Computed values

DFT (r2SCAN) gives PdAg (Pm-3m) (remark: without LO-TO splitting) a highest-frequency Γ mode without LO–TO splitting of 179 cm⁻¹.
PET-OMAD-S (machine-learned potential) gives BNbO<sub>4</sub> (I4<sub>1</sub>/amd) (remark: without LO-TO splitting) a highest-frequency Γ mode without LO–TO splitting of 958 cm⁻¹.
DFT (LDA) gives TaLaN<sub>2</sub>O (Fmm2) a hole effective mass m<sub>h</sub>* harmonically averaged over directions of 3.268 m_e.
DFT-PBEsol gives PbSn<sub>2</sub>Ta<sub>9</sub> (C2/m) ((100) biaxial strain, ε = -1.2%) a cell volume per atom of 18.2 Å³/atom.
DFT (r2SCAN) predicts that ZrSiO<sub>4</sub> (P4/nbm) has a ΔH<sub>f</sub> of -3.29 eV/atom. When ZrSiO4 (zircon, I41/amd) is measured, the formation enthalpy is -2033.4 kJ/mol (298 K).
PET-MAD-S 1.6 (machine-learned potential) gives Al5P2AsSb2 (I-4m2) a C<sub>44</sub> of 48.13 GPa, a Poisson's ratio (Voigt–Reuss–Hill average) of 0.259, a Vickers hardness H<sub>V</sub> from an empirical formula of 5.568 GPa, a polycrystalline longitudinal elastic wave velocity v<sub>l</sub> of 5.682 km/s, a polycrystalline shear wave velocity of 3.240 km/s and a Debye temperature Θ<sub>D</sub> from the average sound velocity of 369.8 K.
DFT-PBEsol predicts that ordered Sr<sub>0.5</sub>Ca<sub>0.5</sub>PtGa<sub>2</sub> (Amm2) has a Debye temperature Θ<sub>D</sub> from the average sound velocity of 240.3 K.
DFT (r2SCAN) predicts that AlPdYSi<sub>2</sub> (I-4m2) has an electronic density of states near the Fermi level (within about 0.2 eV) of 0.299 states/eV per atom, a Drude plasma energy ħω_p averaged over directions of 3.112 eV, a free-carrier plasma energy in the ab plane of 2.918 eV, an intraband plasma frequency ω<sub>p</sub> (E ∥ c) of 3.466 eV, a ρ<sub>0λ</sub> averaged over transport directions of 24.03 10⁻¹⁶ Ω m² and a ρ<sub>0λ</sub> within the basal plane of 27.76 10⁻¹⁶ Ω m².